First-principles data

| Crystal | Space group | Functional | ΔH_f [eV per atom] |
|---|---|---|---|
| potassium silver manganese bromide (KAgMnBr5) | C2/c | r2SCAN+U+rVV10 | -1.0 |